{"compound": "RePtAg", "space_group": "R-3m", "method": "r2SCAN", "total magnetic moment per atom [μ_B/atom]": 0.00}
{"compound": "cubic V₂MoRu", "space_group": "No. 225", "method": "r2SCAN+rVV10", "total magnetic moment per atom [μ_B/atom]": 0.00}
{"compound": "rhombohedral ordered CsIn₀.₅Ga₀.₅F₃", "space_group": "No. 146", "method": "r2SCAN+rVV10", "total magnetic moment per atom [μ_B/atom]": 0.00}
{"compound": "HfReSi", "space_group": "P-62m", "method": "r2SCAN", "total magnetic moment per atom [μ_B/atom]": 0.00}
{"compound": "orthorhombic BaSr₂Sc₆Zr₆Sb₆S₃", "space_group": "No. 59", "method": "r2SCAN", "remark": "the magnetic order is undecided", "total magnetic moment per atom [μ_B/atom]": 0.00}
{"compound": "cubic Tm₄Ir₃Pt₉", "space_group": "No. 221", "method": "BEEF-vdW", "remark": "4f moments left out", "total magnetic moment per atom [μ_B/atom]": 0.00}
{"compound": "orthorhombic Li₂Ge₂O₅", "space_group": "No. 37", "method": "r2SCAN+rVV10", "total magnetic moment per atom [μ_B/atom]": 0.00}
{"compound": "orthorhombic VAsO₃", "space_group": "No. 62", "method": "r2SCAN+U", "total magnetic moment per atom [μ_B/atom]": 0.40}